Computed values

ScFeZn4 (space group F-43m) / hybrid DFT (HSE06) (remark: doubtful: the run may have ended in a false, metastable or unconverged electronic or spin state) / electronic density of states near the Fermi level (within about 0.4 eV) 0.265 states/eV per atom / spin polarization near E_F -48.45 %
Sc4ZrAg5 (space group P4/mmm), (110) surface, 9.5 Å film / r²SCAN+D3(BJ)-ATM / γ_surf 1.42 J/m2
Cd3STe2 (space group Imm2) / HISS+SOC / theoretical min. direct gap 1.523 eV
EuGe2-type barium disilicide, (11-20) facet, t_film = 10.1 Å / DFT (r2SCAN) / workfunction 2.98 eV
NpCs2Br6 (space group Fm-3m, cubic), (111) facet, t_film = 6.3 Å / DFT (r2SCAN) / magnetization M 0.33 μB/atom
BiIn2Pt9 (space group P4/mmm, tetragonal), neutral Bi antisite on the In site (Bi_{In}), 24-site supercell, all Δμ = 0 relative to the elemental phases / hybrid DFT (HSE06) (remark: doubtful: it includes the strain energy of another functional's geometry) / formation enthalpy 1.48 eV
Zn2Sr (space group P6_3/mmc, hexagonal), Zn-site Mg (Mg_{Zn}) (6-fold site), substituted fraction x = 1/24 / MACE-MPA-0 (machine-learned potential) / energy of substitution 0.31 eV
copper nitride (Cu3N) (space group Pm-3m, cubic), Cu-site Cr (Cr_{Cu}), dopant: Cr, 8.33% / SCAN / total spin magnetic moment of the cell 4.952 μB
FeLa2LiO6 (space group R-3, rhombohedral) / DD-r²SCANH (remark: not the ground state) / theoretical maximum bandgap in the neighbourhood of the Fermi energy 2.382 eV / theoretical energy gap between occupied and unoccupied states 2.382 eV / maximum site-projected spin moment 2.742 μB
Fe4Al3, (001) film, about 10 Å thick ({100} on the underlying cubic axes) / PBEsol+SOC / electronic density of states near the Fermi level (within about 0.2 eV) 0.725 states/eV per atom / maximum site-projected spin moment 2.009 μB / maximum absolute site-resolved orbital moment m_orb 0.051 μB
Sr3GeO5 (space group I4/mcm) / HSEsol / theoretical maximum bandgap in the neighbourhood of the Fermi energy 4.467 eV / theoretical energy gap between occupied and unoccupied states 4.467 eV
AuLiP2 (space group C2/m, monoclinic) / TM (remark: doubtful: the gap is so narrow that the bands may be inverted) / directional harmonic mean hole mass ⟨1/m_h*⟩⁻¹ 0.298 m_0
IrMoZrHf (space group F-43m, cubic), (110) facet, t_film = 11.5 Å / DFT (PBEsol) / γ_surf 2.49 J/m2
SnZrS3Se (space group C2/m, monoclinic), Sn-site Pb (Pb_{Sn}) (next to 4 S and 2 Se), substituted fraction x = 1/4 / DFT (r2SCAN) / theoretical energy gap between occupied and unoccupied states 0.000 eV
HgCdOSe (space group Pca2_1, orthorhombic) / hybrid DFT (HSE06) (remark: doubtful: it includes the strain energy of another functional's geometry) / enthalpy of formation -0.57 eV per atom
ordered PbS0.25Se0.25Te0.5 (space group R-3m, rhombohedral), neutral Se-site vacancy (V_{Se}), 32-site supercell, all Δμ = 0 relative to the elemental phases / MACE-MPA-0 (machine-learned potential) / formation enthalpy 1.89 eV